Calculated properties

compound	space group	functional	cell volume per atom [Å³/atom]
TiZrSe<sub>4</sub>Br<sub>4</sub>	C2, No. 5	MACE-MPA-0+D3(BJ) (machine-learned potential)	26